{"formula": "Ni3Ti-type TiPt3", "case": "Na-for-Ti substitution (NaTi) (site 2 of 2), on 1 of 8 sublattice sites", "xc": "PBEsol", "DOS within ~0.4 eV of EF [states/eV per atom]": 0.492}
{"formula": "Pd-In compound Pd3In", "sg": "P63/mmc", "case": "(0001) facet, 6.8-Å-thick slab", "xc": "HISS", "theoretical band gap Eg [eV]": 0.00}
{"formula": "bismuth telluride (Bi3Te4)", "sg": "R-3m", "xc": "r2SCAN+D4+SOC", "remark": "doubtful", "DOS within ~0.2 eV of EF [states/eV per atom]": 0.414}
{"formula": "Au-Zn-Ga compound AuZn4Ga", "sg": "P4/mmm", "case": "(110) facet, 7.3-Å-thick slab", "xc": "PBEsol", "vacuum work function [eV]": 4.47}
{"formula": "HfFe4Pd", "sg": "F-43m", "case": "neutral Hf-on-Fe antisite, 24-atom cell", "xc": "HSE06", "DOS within ~0.4 eV of EF [states/eV per atom]": 0.489, "spin polarization ratio near the Fermi energy [%]": -29.85, "net spin magnetic moment per cell [μB]": 38.18, "max. atomic spin moment ms [μB]": 3.052}
{"formula": "MgLaNi2As2", "sg": "C2/m", "case": "In substituting for Mg, 1 in 4", "xc": "HSE06", "DOS within ~0.4 eV of EF [states/eV per atom]": 0.346}
{"formula": "Y3Ru2Al9", "sg": "Immm", "xc": "r2SCAN", "DOS within ~0.4 eV of EF [states/eV per atom]": 0.381}
{"formula": "barium gold germanide (Ba3Au2Ge4)", "case": "(001)-cut slab, slab thickness of about 9 Å, indexed in the ordered cell, Ba atoms nearest the surface replaced with La", "xc": "HSE06", "DOS within ~0.2 eV of EF [states/eV per atom]": 0.577}
{"formula": "titanium silver sulfide (Ti3Ag3S8)", "sg": "R-3m", "case": "neutral missing S atom (VS) (next to 1 Ag and 3 Ti), vs. pure elements, 28 atoms/cell", "xc": "BLYP", "remark": "doubtful: it includes the strain energy of another functional's geometry", "formation energy E_f [eV]": 2.83}
{"formula": "barium chromium niobium oxide (Ba2CrNbO6)", "sg": "Fm-3m", "case": "neutral missing Ba atom (VBa), supercell size: 40 atoms", "xc": "r2SCAN+rVV10", "remark": "not the ground state", "net spin magnetic moment per cell [μB]": 10, "max. atomic spin moment ms [μB]": 2.228}
{"formula": "lanthanum scandium oxide (LaScO3)", "sg": "P21/m", "case": "neutral missing La atom (VLa), vs. pure elements, 30 atoms/cell", "xc": "r2SCAN", "formation energy E_f [eV]": 14.39}
{"formula": "Ti-Co-In compound Ti2CoIn", "sg": "P-1", "case": "Fe-for-Co substitution (FeCo), on 1 of 6 sublattice sites", "xc": "r2SCAN+rVV10", "remark": "doubtful: the average over energy may be far from the value at the Fermi level itself, and can even change the other way", "DOS within ~0.4 eV of EF [states/eV per atom]": 0.784}
{"formula": "WMoIrAg", "case": "(001) film, about 10 Å thick (on the ordered crystal's own axes), with Ta for the outermost Mo", "xc": "PBEsol", "average nearest-neighbor distance ⟨dNN⟩ [Å]": 2.716, "out-of-plane distance between the outermost atoms [Å]": 7.959, "nearest-neighbor distance between a substituted site and the rest of the film [Å]": 2.704}
{"formula": "W3Ge", "sg": "Pm-3n", "xc": "PBEsol", "DOS within ~0.4 eV of EF [states/eV per atom]": 0.463}
{"formula": "Ba-Mg-In compound BaMgIn3", "sg": "I-4m2", "case": "(100) facet, 7.2-Å-thick slab", "xc": "mTASK", "DOS within ~0.2 eV of EF [states/eV per atom]": 0.651}
{"formula": "AgCu2VSe4", "sg": "P-42m", "case": "neutral Ag-on-V antisite, 32-atom cell", "xc": "optB88-vdW", "remark": "doubtful: the moment doesn't fit the electron count, so bands are partly filled on this k-mesh", "net spin magnetic moment per cell [μB]": 0.962, "max. atomic spin moment ms [μB]": 0.126}